Simulation summary

B3LYP-D4/C-PCM predicts that Ge(GeH₃)₃-H (solvent: water) (reactant, before attack at the bond written as a dash) has a Ge(central)–H(leaving) bond length of 1.548 angstrom.
ωB97X-D3(BJ) gives gaseous GeHEt2⁺ (singlet, cation of: diethylhydridogermanium) a center-to-ligand Ge-H separation of 1.533 angstrom, a center-to-ligand Ge-C separation of 1.910 angstrom, a C–Ge–C angle of 123 degrees, a narrowest C–Ge–H angle of 118 degrees and a max. bond angle C-Ge-H of 119 degrees.
ωB97X-D3(BJ) predicts that gaseous GeH2Br⁻ (singlet, anion of: bromogermyl radical) has a center-to-ligand Ge-H separation of 1.603 angstrom, a Ge–Br distance of 2.513 angstrom, a narrowest Br–Ge–H angle of 93 degrees, a max. bond angle Br-Ge-H of 94 degrees and a H–Ge–H angle of 92 degrees.
B3LYP-D4/C-PCM predicts that the second transition state in the aqueous cleavage of the Ge-H bond of GeH(GeH3)2-H (a cluster model of germanium) by OH⁻ (6 further explicit waters, etchant at 1 mol/L, direct path with no adduct; at this point: H transfer) has a Ge(central)–H(leaving) bond length of 3.435 angstrom and an abs(ν_imag) of 1357 cm^-1.
B3LYP-D4/C-PCM predicts that the second transition state in the aqueous cleavage of the Ge-H bond of Ge(GeH3)(OH)2-H (a cluster model of germanium) by water (3 further explicit waters, in pure water, associative path; at this point: Ge-H breaks and H transfer) has a Ge(central)–H(leaving) bond length of 1.820 angstrom and an abs(ν_imag) of 1035 cm^-1.
B3LYP-D4/C-PCM predicts that the transition state in the aqueous cleavage of the Ge-H bond of Ge(SiH3)2(OH)-H (a cluster model of SiGe) by HF2⁻ (3 further explicit waters, etchant at 1 mol/L, direct path with no adduct; at this point: Ge-F forms, Ge-H breaks and H transfer) has a Ge(central)–H(leaving) bond length of 1.896 angstrom, an abs(ν_imag) of 128 cm^-1, a Ge···F distance for the bond being formed of 1.967 angstrom and an angle between the forming bond and the leaving-group bond of 177 degrees.
ωB97X-D3(BJ) predicts that gaseous GeHF3⁻ (doublet, anion of: trifluorogermane) has a Ge–H distance of 1.569 angstrom, a shortest centre–ligand Ge–F bond distance of 1.784 angstrom, a longest centre–ligand distance r_max(Ge–F) of 1.873 angstrom, a smallest fluorine–germanium–fluorine angle of 93 degrees, a θ_max(F–Ge–F) of 166 degrees and a narrowest F–Ge–H angle of 95 degrees.
B3LYP-D4/C-PCM gives the intermediate in the aqueous cleavage of the Ge-H bond of GeH(SiH3)F-H (a cluster model of SiGe) by HF (3 further explicit waters, etchant at 1 mol/L, associative path; at this point: adduct) a Ge(central)–H(leaving) bond length of 1.535 angstrom.
ωB97X-D3(BJ) predicts that gaseous GeHF2Cl⁺ (doublet, cation of: chlorodifluorogermane) has a Ge–H distance of 1.508 angstrom, a center-to-ligand Ge-F separation of 1.678 angstrom, a Ge–Cl distance of 2.399 angstrom, a narrowest Cl–Ge–F angle of 92 degrees, a max. bond angle Cl-Ge-F of 98 degrees and a Cl–Ge–H angle of 107 degrees.
B3LYP-D4/C-PCM predicts that the first transition state in the aqueous cleavage of the Ge-H bond of GeH3-H by OH⁻ (3 further explicit waters, etchant at 1 mol/L, associative path; at this point: Ge-O forms) has a Ge(central)–H(leaving) bond length of 1.643 angstrom, an abs(ν_imag) of 53 cm^-1, a Ge···O distance for the bond being formed of 2.262 angstrom and an angle between the forming bond and the leaving-group bond of 178 degrees.
ωB97X-D3(BJ) gives gaseous GeH2(NH2)2 (name: diaminogermane) a center-to-ligand Ge-H separation of 1.543 angstrom, a center-to-ligand Ge-N separation of 1.832 angstrom, a H–Ge–H angle of 110 degrees, a narrowest H–Ge–N angle of 105 degrees, a max. bond angle H-Ge-N of 116 degrees and a N–Ge–N angle of 104 degrees.
ωB97X-D3(BJ) predicts that gaseous GeH2(OMe)2 (name: dimethoxygermane) has a center-to-ligand Ge-H separation of 1.533 angstrom, a center-to-ligand Ge-O separation of 1.773 angstrom, a H–Ge–H angle of 117 degrees, a narrowest H–Ge–O angle of 105 degrees, a max. bond angle H-Ge-O of 111 degrees and an O–Ge–O angle of 109 degrees.
B3LYP-D4/C-PCM predicts that the transition state in the aqueous cleavage of the Ge-H bond of GeH(GeH3)2-H (a cluster model of germanium) by water (6 further explicit waters, in pure water, direct path with no adduct; at this point: Ge-O forms, Ge-H breaks and H transfer) has a Ge(central)–H(leaving) bond length of 2.134 angstrom, an abs(ν_imag) of 397 cm^-1, a Ge···O distance for the bond being formed of 2.091 angstrom and an angle between the forming bond and the leaving-group bond of 171 degrees.
PBE0-D3(BJ) gives gaseous [GeH2]2 a Ge-H bond length (central atom to ligand) of 1.533 angstrom, an IAO net atomic charge on the central germanium atom of 0.11 e, a central-atom Ge charge from Bader charge analysis of 0.64 e and an interatomic distance between the two central atoms of 2.262 angstrom.
ωB97X-D3(BJ) predicts that gaseous GeHF2Cl (name: chlorodifluorogermane) has a Ge–H distance of 1.516 angstrom, a center-to-ligand Ge-F separation of 1.717 angstrom, a Ge–Cl distance of 2.106 angstrom, a Cl–Ge–F angle of 108 degrees, a Cl–Ge–H angle of 114 degrees and a F–Ge–F angle of 105 degrees.
ωB97X-D3(BJ) predicts that gaseous GeH2Me2⁺ (doublet, cation of: dimethylgermane) has a center-to-ligand Ge-H separation of 1.523 angstrom, a shortest centre–ligand Ge–C bond distance of 1.915 angstrom, a longest centre–ligand distance r_max(Ge–C) of 2.349 angstrom, a C–Ge–C angle of 100 degrees, a narrowest C–Ge–H angle of 95 degrees and a max. bond angle C-Ge-H of 120 degrees.
ωB97X-D3(BJ) gives the protonolysis reaction GeH₄(g) + HCl(g) → GeH₃Cl(g) + H₂(g) a Ge–H bond distance (reacting bond, first reactant) of 1.53 angstrom, a Mayer bond order of the reacting Ge-H bond in the first reactant of 0.96, a Hirshfeld partial charge on the Ge atom of the first reactant of 0.24 e, a d(H–Cl) of the reacting bond in the second reactant of 1.28 angstrom and a Mayer bond order of the reacting H-Cl bond in the second reactant of 0.99.
B3LYP-D4/C-PCM gives the intermediate in the aqueous cleavage of the Ge-H bond of Ge(GeH3)2(OH)-H (a cluster model of germanium) by F⁻ (3 further explicit waters, etchant at 1 mol/L, direct path with no adduct; at this point: with the bond broken and a new group on the center) a Ge(central)–H(leaving) bond length of 3.457 angstrom, a new-bond length d(Ge–F) of 1.840 angstrom and an angle between the newly formed bond and the leaving-group bond of 90 degrees.
ωB97X-D3(BJ) predicts that gaseous GeHMeCl (name: chlorohydrido(methyl)germanium) has a center-to-ligand Ge-H separation of 1.548 angstrom, a Ge–C distance of 1.954 angstrom, a Ge–Cl distance of 2.164 angstrom, a C–Ge–Cl angle of 106 degrees, a C–Ge–H angle of 113 degrees and a Cl–Ge–H angle of 106 degrees.
B3LYP-D4/C-PCM predicts that the intermediate in the aqueous cleavage of the Ge-H bond of Ge(GeH3)2F-H (a cluster model of germanium) by F⁻ (3 further explicit waters, etchant at 1 mol/L, associative path; at this point: adduct) has a Ge(central)–H(leaving) bond length of 1.540 angstrom.
ωB97X-D3(BJ) predicts that gaseous GeH2Ph (name: dihydrido(phenyl)germanium) has a center-to-ligand Ge-H separation of 1.543 angstrom, a center-to-ligand Ge-C separation of 1.932 angstrom, a C–Ge–H angle of 111 degrees and a H–Ge–H angle of 111 degrees.
B3LYP-D4/C-PCM predicts that the second transition state in the aqueous cleavage of the Ge-H bond of Ge(GeH3)(OH)2-H (a cluster model of germanium) by F⁻ (3 further explicit waters, etchant at 1 mol/L, associative path; at this point: Ge-H breaks) has a Ge(central)–H(leaving) bond length of 2.968 angstrom and an abs(ν_imag) of 70 cm^-1.
ωB97X-D3(BJ) gives gaseous GeH(CF3)⁺ (doublet, cation of: hydrido(trifluoromethyl)germanium) a Ge–H distance of 1.555 angstrom, a Ge–C distance of 2.092 angstrom and a C–Ge–H angle of 113 degrees.
PBE0-D3(BJ) gives gaseous GeH3(OSiMe3) a Ge-H bond length (central atom to ligand) of 1.532 angstrom, a Ge-O bond length (central atom to ligand) of 1.764 angstrom, an IAO net atomic charge on the central germanium atom of 0.75 e and a central-atom Ge charge from Bader charge analysis of 1.70 e.